First-principles data

compound & space group & system & theory & remark & formation energy [eV] \\
\hline
Ba$_2$Ru$_3$O$_{10}$ & P$\bar{1}$, triclinic & neutral O monovacancy (V$_{O}$) (site 2 of 4), 30-atom supercell, referenced to the pure elements & DFT (r2SCAN) & - & 0.9 \\
In$_5$AlAs$_3$Sb$_3$ & Amm2, orthorhombic & neutral antisite Al on the Sb sublattice (Al$_{Sb}$) (6-fold site), 24-atom supercell, referenced to the pure elements & hybrid DFT (HSE06) & doubtful: it includes the strain energy of another functional's geometry & 0.8 \\
CaYAu$_2$Ga$_4$ & Amm2, orthorhombic & neutral antisite Au on the Ca sublattice (Au$_{Ca}$), 32-atom supercell, referenced to the pure elements & PET-OMat-S (machine-learned potential) & - & 2.0 \\
ordered MgS$_{0.5}$Te$_{0.5}$ & I$\bar{4}$2d, tetragonal & neutral native S interstitial (S$_{i}$), 32-atom supercell, referenced to the pure elements & PET-MAD-S 1.6+D3(BJ) (machine-learned potential) & - & 0.7 \\
RuRhPt$_6$ & P4/mmm, tetragonal & neutral Ru monovacancy (V$_{Ru}$), 32-atom supercell, referenced to the pure elements & PET-OMat-S (machine-learned potential) & - & 0.3 \\
Ti3Cu2O & P4132 & neutral O interstitial, 24-atom cell, from the pure elements & MACE-MPA-0 (machine-learned potential) & - & -3.1 \\
lutetium phosphate (LuPO$_4$) & I4$_1$/a, tetragonal & neutral Lu monovacancy (V$_{Lu}$), 24-atom supercell, referenced to the pure elements & DFT (r2SCAN) & - & 15.5 \\
V2NiCu & P4/mmm & neutral V-on-Ni antisite, 36-atom cell, from the pure elements & DFT (PBEsol) & - & 1.1 \\
CsVI3 & P63/mmc & neutral V vacancy, 30-atom cell, from the pure elements & PET-OMat-S+D3(BJ) (machine-learned potential) & not the ground state & -0.4 \\
ordered Ga$_{0.375}$Al$_{0.625}$P & Amm2, orthorhombic & neutral native P interstitial (P$_{i}$), 32-atom supercell, referenced to the pure elements & DFT (PBEsol) & - & 3.2 \\
BeHg$_3$Te$_4$ & P$\bar{4}$3m, cubic & neutral Be monovacancy (V$_{Be}$), 32-atom supercell, referenced to the pure elements & DFT (r2SCAN) & doubtful & 1.5 \\
LaAu$_2$AgAl$_2$ & P$\bar{3}$m1, trigonal & neutral interstitial C (C$_{i}$), 24-atom supercell, referenced to the pure elements & SevenNet-l3i5 (machine-learned potential) & - & 1.6 \\
TaNiTe$_2$ & Pmna, orthorhombic & neutral native Ta interstitial (Ta$_{i}$), 32-atom supercell, referenced to the pure elements & DFT (PBEsol) & doubtful: it includes the strain energy of another functional's geometry & 2.3 \\
Ta$_7$WC$_4$ & Pm, monoclinic & neutral native C interstitial (C$_{i}$), 24-atom supercell, referenced to the pure elements & DFT (r2SCAN) & - & -0.1 \\
Sc5SbTe5 & P-1 & neutral Sc vacancy (site 3 of 3), 33-atom cell, from the pure elements & DFT (r2SCAN) & - & 1.5 \\
Sn$_2$Si$_4$C$_3$Ge$_3$ & P1, triclinic & neutral C monovacancy (V$_{C}$) (next to 3 Si), 24-atom supercell, referenced to the pure elements & DFT (PBEsol) & doubtful: a reported test of magnetic order or of stability may not show what is said of it & -1.1 \\
YLuTa2O8 & C2 & neutral O vacancy (site 4 of 4), 24-atom cell, from the pure elements & DFT (PBEsol) & - & 6.5 \\
TaPt$_3$Se$_8$ & P$\bar{3}$m1, trigonal & neutral Pt monovacancy (V$_{Pt}$) (site 1 of 2), 36-atom supercell, referenced to the pure elements & MS1 & doubtful: it includes the strain energy of another functional's geometry & 3.7 \\
Hf$_2$Ti$_2$CN$_3$ & P4/mmm, tetragonal & neutral antisite Hf on the Ti sublattice (Hf$_{Ti}$), 32-atom supercell, referenced to the pure elements & DFT (r2SCAN) & - & -0.2 \\
Ga$_6$AlP$_3$As$_4$ & Imm2, orthorhombic & neutral antisite Al on the P sublattice (Al$_{P}$) (site 3 of 3), 28-atom supercell, referenced to the pure elements & MACE-MPA-0 (machine-learned potential) & - & 1.8 \\
LiSc$_2$RuO$_6$ & P2$_1$/c, monoclinic & neutral antisite Li on the Ru sublattice (Li$_{Ru}$), 40-atom supercell, referenced to the pure elements & vdW-DF2 & not the ground state; doubtful: it includes the strain energy of another functional's geometry & 2.0 \\
MgCd$_6$ZnSe$_8$ & P$\bar{4}$2m, tetragonal & neutral Cd monovacancy (V$_{Cd}$) (site 2 of 3), 32-atom supercell, referenced to the pure elements & DFT-LDA & doubtful: it includes the strain energy of another functional's geometry & 3.6 \\
ScBiO3 & R-3 & neutral Bi-on-Sc antisite, 30-atom cell, from the pure elements & DFT (r2SCAN) & - & 6.7 \\
YSc$_4$ & I4/mmm, tetragonal & neutral Y monovacancy (V$_{Y}$), yttrium-rich, 25 atoms/cell & DFT (r2SCAN) & - & 1.6 \\